Q: What does r2SCAN ΔSCF on r2SCAN+rVV10 geometries give for a Cl atom (bonded to Ta) of intact adsorbed TaCl5 on pristine TiN (100) facet (adsorbed at an areal density of 0.86/nm²) (remark: its lab check passed, but had no case like this; a charge-transfer final state, so the main line may lie higher)?
A: The E_B(Cl 2p3/2) (E_F = 0, calibrated to one experimental line) is 197.94 eV.

Q: What does PBEsol ΔSCF on r2SCAN+rVV10 geometries give for a Cl atom (in Cl2Si2; bonded to Si; one of 2 alike) of reacted Si2Cl6 (split into Cl2Si2 (on Si and Ti), 3 × Cl (on Ti) and Cl (on Si and Ti)) on clean (001) face of TiSi2 in the C54 structure (adsorbed at an areal density of 0.64/nm²) (remark: its lab check passed, but had no case like this; the thin slab distorts; the surface is metastable, as it has a lower form; other products may be lower)?
A: The E_B(Cl 2p3/2) (E_F = 0, calibrated to one experimental line) is 198.83 eV.

Q: What does PBEsol ΔSCF on r2SCAN+rVV10 geometries give for a Cl atom (bonded to Ti, and to 2 Ru of the surface; one of 2 alike) of intact adsorbed TiCl4 on clean Ru(0001) surface (adsorbed at an areal density of 0.99/nm²) (remark: its lab check passed, but had no case like this)?
A: The E_B(Cl 2p3/2) (E_F = 0, calibrated to one experimental line) is 199.00 eV.

Task: estimate the r2SCAN ΔSCF on r2SCAN+rVV10 geometries result for a Cl atom (in ClP; bonded to P) of reacted PCl3 (split into ClP (on Ir) and 2 × Cl (on Ir)) on clean Ir(111) surface (adsorbed at an areal density of 0.98/nm²) (remark: its lab check passed, but had no case like this; other products may be lower).
Answer: E_B(Cl 2p3/2) (E_F = 0, calibrated to one experimental line) 198.85 eV

Q: What does HSE06 ΔSCF on r2SCAN+rVV10 geometries give for a Cl atom (in Cl3GaHHfO2; bonded to Hf; one of 3 alike) of the adsorbed product of the step Ga-O-H* + HfCl4 → Ga-O-HfCl3* + HCl (earlier: GaMe3 binds at O-H and loses Me as CH4, then H2O replaces the grafted group's Me with OH, releasing CH4 (twice)) on (101) surface of α-cristobalite SiO2 with a single-silanol density of 4.9 nm⁻² (adsorbed at an areal density of 0.61/nm²) (remark: its lab check passed, but had no case like this; the product may have lower forms)?
A: The Cl 2p3/2 core-electron binding energy (CEBE) from the adsorbate-free substrate's vacuum level on a scale anchored to one measured line is 204.35 eV.

Task: estimate the r2SCAN ΔSCF on r2SCAN+rVV10 geometries result for a Cl atom (in Cl2MoO2; bonded to Mo; one of 2 alike) of reacted MoO2Cl2 (turned into Cl3MoO2 (with Cl from the slab, on Si)) on Si(100)-(2×1):Cl with Cl–Si–Si–Cl dimers (adsorbed at an areal density of 0.85/nm²) (remark: its lab check passed, but had no case like this; other products may be lower; less sure, as electrons probably drifted into a level that the hole pulls down).
Answer: Cl 2p3/2 core-electron binding energy (CEBE) from the adsorbate-free substrate's vacuum level on a scale anchored to one measured line 203.74 eV

Task: estimate the r2SCAN ΔSCF on r2SCAN+rVV10 geometries result for a Cl atom (bonded to 3 Co of the surface; one of 2 alike) of reacted AlCl3 (split into AlCl (on Co) and 2 × Cl (on Co)) on clean Co(0001) surface (adsorbed at an areal density of 1.19/nm²) (remark: its lab check passed, but had no case like this; other products may be lower).
Answer: E_B(Cl 2p3/2) (E_F = 0, calibrated to one experimental line) 198.66 eV

Task: estimate the RPBE ΔSCF on r2SCAN+rVV10 geometries result for a Cl atom (bonded to Si of the surface; one of 2 alike) of reacted WCl6 (split into Cl4W (on Ni and Si) and 2 × Cl (on Si)) on bare Pnma-NiSi(010) (shortest cell edge along b) (adsorbed at an areal density of 0.89/nm²) (remark: its lab check passed, but had no case like this; the thin slab distorts; the surface is metastable, as it has a lower form; other products may be lower).
Answer: E_B(Cl 2p3/2) (E_F = 0, calibrated to one experimental line) 198.53 eV

Q: What does HSE06 ΔSCF on r2SCAN+rVV10 geometries give for a Cl atom (bonded to Si; one of 3 alike) of intact adsorbed Si2Cl6 on hydroxylated monoclinic HfO2(-111), with 2.3 terminal OH and 2.3 bridging OH per nm² (coverage 0.76 per nm²) (remark: its lab check passed, but had no case like this; partly dissociated, with a bond stretched by over 18%; at best metastable, as a reacted form is lower)?
A: The Cl 2p3/2 core-electron binding energy (CEBE) from the adsorbate-free substrate's vacuum level on a scale anchored to one measured line is 204.54 eV.

Q: What does PBEsol ΔSCF on r2SCAN+rVV10 geometries give for a Cl atom (in Cl3Ge; bonded to Ge, and to Si of the surface) of reacted GeCl4 (split into Cl3Ge (on Co and Si) and Cl (on Co and Si)) on adsorbate-free (111) surface of CoSi2 with Si/Co/Si as its top three atomic layers (adsorbed at an areal density of 0.91/nm²) (remark: its lab check passed, but had no case like this; other products may be lower)?
A: The E_B(Cl 2p3/2) (E_F = 0, calibrated to one experimental line) is 198.57 eV.

Q: What does HSE06 ΔSCF on r2SCAN+rVV10 geometries give for a Cl atom (no bond to the surface; accepting 2 H bonds from O) of reacted Si(nPr)Cl3 (split into C3H7Cl2Si (on O) and Cl (with no bond to the surface)) on OH-terminated amorphous Al2O3 (7.2 OH nm⁻²) (adsorbed at an areal density of 0.90/nm²) (remark: its lab check passed, but had no case like this; one small patch, and a learned potential made the glass; the surface is metastable, as it has a lower form; other products may be lower)?
A: The Cl 2p3/2 core-electron binding energy (CEBE) from the adsorbate-free substrate's vacuum level on a scale anchored to one measured line is 202.86 eV.

Task: estimate the PBEsol ΔSCF on r2SCAN+rVV10 geometries result for a Cl atom (in BCl2; bonded to B) of reacted BCl3 (split into BCl2 (on O and Zn) and Cl (on Ga)) on clean amorphous InGaZnO4 (adsorbed at an areal density of 0.86/nm²) (remark: its lab check passed, but had no case like this; one small patch, and a learned potential made the glass; other products may be lower).
Answer: Cl 2p3/2 core-electron binding energy (CEBE) from the adsorbate-free substrate's vacuum level on a scale anchored to one measured line 205.82 eV